Relaxed structures from a DFT study of Al(acac) adsorbed on Pt(111)

They can include metastable forms and reference structures, such as a clean host or a free molecule. Learned potentials proposed many of the starting structures, and made any amorphous part.

A slab (AlC5H7O2Pt76), relaxed in rev-vdW-DF2 with the first 38 atoms held:
91
Lattice="12.1874 0 0 -6.0937 10.5546 0 0 0 27.5" pbc="T T F"
Pt 0 0 6
Pt 4.811 0.555 6
Pt 9.622 1.111 6
Pt 2.245 1.667 6
Pt 7.056 2.222 6
Pt -0.321 2.777 6
Pt 4.49 3.333 6
Pt 9.301 3.889 6
Pt 1.924 4.444 6
Pt 6.735 5 6
Pt -0.641 5.555 6
Pt 4.169 6.111 6
Pt -3.207 6.666 6
Pt 1.604 7.222 6
Pt 6.414 7.777 6
Pt -0.962 8.333 6
Pt 3.849 8.888 6
Pt -3.528 9.444 6
Pt 1.283 9.999 6
Pt 3.207 0.37 8.283
Pt 8.018 0.926 8.283
Pt 0.641 1.481 8.283
Pt 5.452 2.037 8.283
Pt 10.263 2.592 8.283
Pt 2.886 3.148 8.283
Pt 7.697 3.703 8.283
Pt 0.321 4.259 8.283
Pt 5.132 4.814 8.283
Pt -2.245 5.37 8.283
Pt 2.566 5.925 8.283
Pt 7.377 6.481 8.283
Pt 0 7.036 8.283
Pt 4.811 7.592 8.283
Pt -2.566 8.147 8.283
Pt 2.245 8.703 8.283
Pt -5.132 9.258 8.283
Pt -0.321 9.814 8.283
Pt 4.49 10.369 8.283
Pt 1.603 0.183 10.543
Pt 11.222 1.298 10.545
Pt 3.852 1.849 10.547
Pt 1.285 2.96 10.543
Pt -1.279 4.07 10.539
Pt 3.536 4.622 10.543
Pt 8.34 5.18 10.546
Pt 0.964 5.739 10.541
Pt 5.778 6.286 10.543
Pt -1.602 6.849 10.546
Pt 3.211 7.404 10.541
Pt -4.166 7.96 10.542
Pt 0.644 8.522 10.544
Pt 5.453 9.072 10.543
Pt -1.919 9.632 10.545
Pt 2.886 10.187 10.544
Pt 6.421 0.75 10.561
Pt 8.653 2.407 10.568
Pt 6.105 3.504 10.566
Pt 0.01 0.007 12.842
Pt 4.806 0.555 12.848
Pt 2.25 1.672 12.841
Pt -0.297 2.79 12.841
Pt 4.485 3.344 12.847
Pt 1.932 4.457 12.839
Pt 6.732 5.017 12.84
Pt -0.627 5.568 12.844
Pt 4.172 6.118 12.839
Pt -3.206 6.684 12.843
Pt 1.612 7.226 12.837
Pt 6.419 7.787 12.838
Pt -0.961 8.338 12.841
Pt 3.855 8.892 12.836
Pt -3.527 9.452 12.839
Pt 1.28 9.991 12.84
Pt 9.641 1.099 12.851
Pt 9.341 3.934 12.853
Pt 7.008 2.21 12.957
Al 8.542 2.599 14.777
O 9.48 1.512 15.889
O 8.383 3.932 16.009
H -0.112 0.821 16.066
H -2.625 6.32 16.413
C 10.428 2.009 16.633
C 9.398 4.245 16.76
C 11.518 1.057 16.991
C -1.746 3.35 17.041
H 11.084 0.11 17.344
C -2.787 5.645 17.273
H 0.022 1.466 17.735
H -0.914 3.698 17.651
H 8.411 5.892 17.684
H -2.006 5.82 18.02

A slab (AlC5H7O2Pt76), relaxed in rev-vdW-DF2 with the first 38 atoms held:
91
Lattice="12.1874 0 0 -6.0937 10.5546 0 0 0 27.5" pbc="T T F"
Pt 0 0 6
Pt 4.811 0.555 6
Pt 9.622 1.111 6
Pt 2.245 1.667 6
Pt 7.056 2.222 6
Pt -0.321 2.777 6
Pt 4.49 3.333 6
Pt 9.301 3.889 6
Pt 1.924 4.444 6
Pt 6.735 5 6
Pt -0.641 5.555 6
Pt 4.169 6.111 6
Pt -3.207 6.666 6
Pt 1.604 7.222 6
Pt 6.414 7.777 6
Pt -0.962 8.333 6
Pt 3.849 8.888 6
Pt -3.528 9.444 6
Pt 1.283 9.999 6
Pt 3.207 0.37 8.283
Pt 8.018 0.926 8.283
Pt 0.641 1.481 8.283
Pt 5.452 2.037 8.283
Pt 10.263 2.592 8.283
Pt 2.886 3.148 8.283
Pt 7.697 3.703 8.283
Pt 0.321 4.259 8.283
Pt 5.132 4.814 8.283
Pt -2.245 5.37 8.283
Pt 2.566 5.925 8.283
Pt 7.377 6.481 8.283
Pt 0 7.036 8.283
Pt 4.811 7.592 8.283
Pt -2.566 8.147 8.283
Pt 2.245 8.703 8.283
Pt -5.132 9.258 8.283
Pt -0.321 9.814 8.283
Pt 4.49 10.369 8.283
Pt 1.609 0.186 10.541
Pt 6.422 0.735 10.544
Pt 11.229 1.3 10.543
Pt 3.854 1.851 10.544
Pt 8.665 2.411 10.542
Pt 1.288 2.966 10.537
Pt 6.097 3.518 10.543
Pt -1.272 4.081 10.546
Pt 3.535 4.632 10.549
Pt 8.341 5.186 10.544
Pt 5.768 6.297 10.546
Pt -1.595 6.851 10.546
Pt -4.168 7.962 10.541
Pt 5.45 9.074 10.544
Pt -1.915 9.624 10.543
Pt 2.89 10.185 10.547
Pt 0.976 5.75 10.567
Pt 3.204 7.406 10.566
Pt 0.656 8.508 10.559
Pt 0.014 0.012 12.838
Pt 4.822 0.569 12.84
Pt 9.633 1.133 12.841
Pt 2.258 1.667 12.841
Pt 7.072 2.242 12.84
Pt -0.305 2.787 12.838
Pt 4.519 3.333 12.844
Pt 9.315 3.903 12.838
Pt 6.747 5.013 12.84
Pt -0.637 5.569 12.845
Pt -3.197 6.683 12.836
Pt 6.426 7.79 12.837
Pt -0.954 8.354 12.842
Pt 3.87 8.92 12.847
Pt -3.518 9.454 12.837
Pt 1.29 10.03 12.85
Pt 1.949 4.4 12.856
Pt 4.19 6.128 12.866
Pt 1.607 7.303 12.951
Al 2.104 5.865 14.803
O 3.494 5.662 15.949
O 0.853 5.263 15.978
H 5.473 3.848 16.177
H -0.498 2.946 16.27
C 1.121 4.223 16.713
C 3.562 4.584 16.679
C 2.431 3.836 17.034
C 4.938 4.181 17.086
C -0.065 3.438 17.16
H -0.837 4.118 17.549
H 5.485 5.055 17.468
H 2.572 2.937 17.631
H 4.941 3.371 17.823
H 0.188 2.676 17.906

A slab (AlC5H7O2Pt76), relaxed in rev-vdW-DF2 with the first 38 atoms held:
91
Lattice="12.1874 0 0 -6.0937 10.5546 0 0 0 27.5" pbc="T T F"
Pt 0 0 6
Pt 4.811 0.555 6
Pt 9.622 1.111 6
Pt 2.245 1.667 6
Pt 7.056 2.222 6
Pt -0.321 2.777 6
Pt 4.49 3.333 6
Pt 9.301 3.889 6
Pt 1.924 4.444 6
Pt 6.735 5 6
Pt -0.641 5.555 6
Pt 4.169 6.111 6
Pt -3.207 6.666 6
Pt 1.604 7.222 6
Pt 6.414 7.777 6
Pt -0.962 8.333 6
Pt 3.849 8.888 6
Pt -3.528 9.444 6
Pt 1.283 9.999 6
Pt 3.207 0.37 8.283
Pt 8.018 0.926 8.283
Pt 0.641 1.481 8.283
Pt 5.452 2.037 8.283
Pt 10.263 2.592 8.283
Pt 2.886 3.148 8.283
Pt 7.697 3.703 8.283
Pt 0.321 4.259 8.283
Pt 5.132 4.814 8.283
Pt -2.245 5.37 8.283
Pt 2.566 5.925 8.283
Pt 7.377 6.481 8.283
Pt 0 7.036 8.283
Pt 4.811 7.592 8.283
Pt -2.566 8.147 8.283
Pt 2.245 8.703 8.283
Pt -5.132 9.258 8.283
Pt -0.321 9.814 8.283
Pt 4.49 10.369 8.283
Pt 1.609 0.188 10.544
Pt 6.419 0.735 10.543
Pt 11.234 1.299 10.544
Pt 3.853 1.849 10.546
Pt 8.664 2.405 10.543
Pt 6.093 3.514 10.544
Pt -1.276 4.072 10.546
Pt 8.342 5.181 10.544
Pt 5.772 6.29 10.544
Pt -1.601 6.851 10.538
Pt 3.207 7.398 10.547
Pt -4.168 7.959 10.541
Pt 0.646 8.505 10.548
Pt 5.454 9.071 10.542
Pt -1.92 9.625 10.543
Pt 2.889 10.179 10.544
Pt 1.294 2.973 10.563
Pt 3.524 4.625 10.558
Pt 0.971 5.73 10.568
Pt 0.01 -0.001 12.837
Pt 4.822 0.558 12.842
Pt 9.629 1.113 12.838
Pt 2.258 1.658 12.845
Pt 7.067 2.221 12.839
Pt -0.312 2.77 12.838
Pt 4.516 3.331 12.849
Pt 9.302 3.885 12.842
Pt 6.749 5 12.841
Pt 4.196 6.113 12.843
Pt -3.212 6.676 12.844
Pt 6.424 7.784 12.838
Pt -0.967 8.348 12.839
Pt 3.858 8.89 12.838
Pt -3.524 9.445 12.841
Pt 1.288 10.003 12.841
Pt 1.983 4.41 12.948
Pt -0.686 5.572 12.851
Pt 1.62 7.241 12.864
Al 0.829 5.461 14.782
O 1.077 6.838 15.936
O -0.128 4.462 15.969
H -0.009 9.29 16.174
H 9.436 3.904 16.28
C -1.027 5.038 16.711
C 0.08 7.242 16.673
C -0.984 6.404 17.033
C 0.135 8.675 17.081
C -2.139 4.155 17.166
H -1.731 3.207 17.544
H 1.138 8.914 17.465
H -1.789 6.82 17.636
H -0.632 8.934 17.819
H 9.412 4.63 17.92

A slab (AlC5H7O2Pt76), relaxed in rev-vdW-DF2 with the first 38 atoms held:
91
Lattice="12.1874 0 0 -6.0937 10.5546 0 0 0 27.5" pbc="T T F"
Pt 0 0 6
Pt 4.811 0.555 6
Pt 9.622 1.111 6
Pt 2.245 1.667 6
Pt 7.056 2.222 6
Pt -0.321 2.777 6
Pt 4.49 3.333 6
Pt 9.301 3.889 6
Pt 1.924 4.444 6
Pt 6.735 5 6
Pt -0.641 5.555 6
Pt 4.169 6.111 6
Pt -3.207 6.666 6
Pt 1.604 7.222 6
Pt 6.414 7.777 6
Pt -0.962 8.333 6
Pt 3.849 8.888 6
Pt -3.528 9.444 6
Pt 1.283 9.999 6
Pt 3.207 0.37 8.283
Pt 8.018 0.926 8.283
Pt 0.641 1.481 8.283
Pt 5.452 2.037 8.283
Pt 10.263 2.592 8.283
Pt 2.886 3.148 8.283
Pt 7.697 3.703 8.283
Pt 0.321 4.259 8.283
Pt 5.132 4.814 8.283
Pt -2.245 5.37 8.283
Pt 2.566 5.925 8.283
Pt 7.377 6.481 8.283
Pt 0 7.036 8.283
Pt 4.811 7.592 8.283
Pt -2.566 8.147 8.283
Pt 2.245 8.703 8.283
Pt -5.132 9.258 8.283
Pt -0.321 9.814 8.283
Pt 4.49 10.369 8.283
Pt 1.606 0.177 10.544
Pt 6.418 0.74 10.541
Pt 11.229 1.294 10.543
Pt 3.852 1.849 10.543
Pt 8.665 2.412 10.544
Pt 1.287 2.96 10.543
Pt 6.103 3.523 10.544
Pt -1.279 4.073 10.547
Pt 3.532 4.629 10.543
Pt 0.96 5.738 10.544
Pt 5.781 6.297 10.547
Pt 3.212 7.405 10.544
Pt 0.641 8.513 10.544
Pt 5.457 9.073 10.54
Pt -1.922 9.622 10.543
Pt 2.89 10.183 10.541
Pt 8.35 5.197 10.564
Pt -1.61 6.848 10.562
Pt -4.16 7.953 10.567
Pt -0.004 0.021 12.842
Pt 4.823 0.563 12.836
Pt 9.627 1.115 12.841
Pt 2.251 1.68 12.842
Pt 7.067 2.224 12.837
Pt -0.31 2.785 12.842
Pt 4.499 3.34 12.837
Pt 9.314 3.884 12.847
Pt 1.937 4.449 12.839
Pt 6.745 4.994 12.839
Pt -0.617 5.558 12.85
Pt 4.174 6.113 12.841
Pt 1.619 7.226 12.841
Pt -0.935 8.338 12.841
Pt 3.848 8.901 12.843
Pt -3.509 9.476 12.847
Pt 1.294 10.009 12.838
Pt 6.379 7.795 12.856
Pt -3.155 6.632 12.959
Al -4.245 7.782 14.778
O -3.737 9.133 15.882
H 1.718 1.188 16.047
O 6.852 7.011 16.017
H 4.192 6.905 16.424
C -4.626 9.731 16.625
C 6.092 7.757 16.764
C 1.783 0.59 16.975
C 6.379 9.102 17.039
H 2.823 0.665 17.322
C 4.862 7.091 17.282
H 5.677 9.669 17.647
H 1.096 1.005 17.721
H 5.119 6.108 17.7
H 4.335 7.698 18.026

A slab (AlC5H7O2Pt76), relaxed in rev-vdW-DF2 with the first 38 atoms held:
91
Lattice="12.1874 0 0 -6.0937 10.5546 0 0 0 27.5" pbc="T T F"
Pt 0 0 6
Pt 4.811 0.555 6
Pt 9.622 1.111 6
Pt 2.245 1.667 6
Pt 7.056 2.222 6
Pt -0.321 2.777 6
Pt 4.49 3.333 6
Pt 9.301 3.889 6
Pt 1.924 4.444 6
Pt 6.735 5 6
Pt -0.641 5.555 6
Pt 4.169 6.111 6
Pt -3.207 6.666 6
Pt 1.604 7.222 6
Pt 6.414 7.777 6
Pt -0.962 8.333 6
Pt 3.849 8.888 6
Pt -3.528 9.444 6
Pt 1.283 9.999 6
Pt 3.207 0.37 8.283
Pt 8.018 0.926 8.283
Pt 0.641 1.481 8.283
Pt 5.452 2.037 8.283
Pt 10.263 2.592 8.283
Pt 2.886 3.148 8.283
Pt 7.697 3.703 8.283
Pt 0.321 4.259 8.283
Pt 5.132 4.814 8.283
Pt -2.245 5.37 8.283
Pt 2.566 5.925 8.283
Pt 7.377 6.481 8.283
Pt 0 7.036 8.283
Pt 4.811 7.592 8.283
Pt -2.566 8.147 8.283
Pt 2.245 8.703 8.283
Pt -5.132 9.258 8.283
Pt -0.321 9.814 8.283
Pt 4.49 10.369 8.283
Pt 1.608 0.172 10.548
Pt 6.416 0.738 10.542
Pt 11.229 1.292 10.543
Pt 3.851 1.846 10.544
Pt 8.664 2.41 10.544
Pt 1.287 2.956 10.543
Pt 6.102 3.521 10.544
Pt -1.279 4.071 10.546
Pt 3.532 4.626 10.543
Pt 0.961 5.736 10.544
Pt 5.779 6.294 10.546
Pt 3.21 7.403 10.544
Pt 0.639 8.512 10.544
Pt 5.455 9.073 10.538
Pt -1.925 9.62 10.547
Pt 2.888 10.181 10.541
Pt 8.35 5.196 10.564
Pt -1.607 6.847 10.558
Pt -4.161 7.952 10.568
Pt -0.006 0.015 12.839
Pt 4.819 0.557 12.838
Pt 9.625 1.112 12.841
Pt 2.25 1.67 12.841
Pt 7.065 2.221 12.837
Pt -0.311 2.78 12.842
Pt 4.497 3.335 12.838
Pt 9.313 3.88 12.845
Pt 1.935 4.443 12.839
Pt 6.743 4.991 12.838
Pt -0.617 5.553 12.849
Pt 4.17 6.106 12.842
Pt 1.617 7.222 12.841
Pt -0.936 8.334 12.843
Pt 3.844 8.897 12.843
Pt 1.292 10.005 12.838
Pt -3.15 6.633 12.948
Pt 6.369 7.793 12.85
Pt -3.513 9.463 12.865
Al -4.303 7.694 14.781
O -4.076 9.068 15.944
O 6.937 6.677 15.962
H 0.899 0.95 16.199
H 4.318 6.092 16.266
C 6.031 7.237 16.707
C -5.077 9.454 16.684
C 6.057 8.601 17.04
C 1.053 0.33 17.101
C 4.929 6.338 17.154
H 2.052 0.58 17.486
H 5.346 5.389 17.52
H 5.247 9.002 17.645
H 0.283 0.573 17.842
H 4.288 6.798 17.914
